{"compound": "monoclinic AlGa3As4", "space_group": "Pm", "system": "shear strain of +3% between the [001] and [100] directions", "method": "PBE", "average electron effective mass [m_0]": 0.04}
{"compound": "orthorhombic TiSiO4", "space_group": "Cmmm", "method": "RPBE+U", "average electron effective mass [m_0]": 0.93}
{"compound": "orthorhombic CaHfO3", "space_group": "Pnma", "system": "+0.5% biaxial strain in the (100) plane", "method": "LDA", "average electron effective mass [m_0]": 0.79}
{"compound": "rhombohedral Al2ScBiO6", "space_group": "R3", "method": "PBEsol", "average electron effective mass [m_0]": 0.61}
{"compound": "cubic Ca3PCl3", "space_group": "Pm-3m", "method": "PBEsol", "average electron effective mass [m_0]": 0.42}
{"compound": "orthorhombic NbLaSr2O6", "space_group": "Amm2", "method": "LDA", "average electron effective mass [m_0]": 0.51}
{"compound": "Sr4SSe3", "space_group": "R-3m", "system": "-1% uniaxial strain along [11-20]", "method": "PBE", "remark": "doubtful", "average electron effective mass [m_0]": 0.40}
{"compound": "K2TaNbO6", "space_group": "Fm-3m", "method": "PBEsol", "average electron effective mass [m_0]": 0.39}
{"compound": "In2SeS", "system": "two-dimensional crystal, biaxial in-plane strain ε = +0.5%", "method": "r2SCAN", "average electron effective mass [m_0]": 0.23}
{"compound": "cubic Ge3N4", "space_group": "I-43d", "method": "PBEsol", "average electron effective mass [m_0]": 0.21}
{"compound": "CaCd2ZnO4", "space_group": "Cm", "method": "PBE", "average electron effective mass [m_0]": 0.17}
{"compound": "cubic PbTlBr3", "space_group": "Pm-3m", "method": "WC", "remark": "doubtful", "average electron effective mass [m_0]": 0.18}
{"compound": "SnSi7C8", "space_group": "R3m", "method": "r2SCAN", "average electron effective mass [m_0]": 0.44}
{"compound": "Ga3AlPAs3", "space_group": "R3m", "system": "+2% biaxial strain in the (0001) plane", "method": "PBEsol", "average electron effective mass [m_0]": 0.05}
{"compound": "trigonal ScInN2", "space_group": "P3m1", "system": "constrained to the YScN2 lattice", "method": "PBEsol", "average electron effective mass [m_0]": 0.49}
{"compound": "Li2NbVF6", "space_group": "R3", "method": "LDA", "remark": "doubtful", "average electron effective mass [m_0]": 2.61}
{"compound": "orthorhombic Hf3GeO8", "space_group": "Cmmm", "method": "r2SCAN", "remark": "doubtful", "average electron effective mass [m_0]": 0.77}
{"compound": "trigonal Zn8CdMgSe10", "space_group": "P3m1", "system": "ε_biax = +3% in the (10-10) plane, all other strains zero", "method": "r2SCAN", "average electron effective mass [m_0]": 0.12}
{"compound": "MgMnSeTe", "space_group": "Pmm2", "method": "LDA", "remark": "not the ground state", "average electron effective mass [m_0]": 1.41}
{"compound": "orthorhombic Pb2SbNbO6", "space_group": "Amm2", "system": "ε_biax = +2.4% in the (001) plane", "method": "PBE", "average electron effective mass [m_0]": 0.67}
{"compound": "open-framework Si (Si24)", "space_group": "Cmcm", "system": "-1.5% biaxial strain in the (100) plane", "experiment": "unstrained Si (phase not stated): electron mass 0.19 m_e (light electrons (smaller of two masses))", "method": "GFN1-xTB (tight binding)", "average electron effective mass [m_0]": 0.43}
{"compound": "hexagonal GaB5N6", "space_group": "P-62m", "system": "ε_biax = -0.8% in the (11-20) plane", "method": "LDA", "average electron effective mass [m_0]": 0.94}
{"compound": "rhombohedral SnSrO3", "space_group": "R-3", "system": "constrained to the CdSnO3 lattice", "method": "PBE", "average electron effective mass [m_0]": 0.36}
{"compound": "cubic Ge2SnZrO6", "space_group": "Fm-3m", "method": "r2SCAN", "average electron effective mass [m_0]": 0.32}